La2Co4MgZn (Amm2) (lattice fixed to that of Sc2Co4MgZn) was studied in hybrid DFT (HSE06), where its computed E_gap equals 0.00 eV.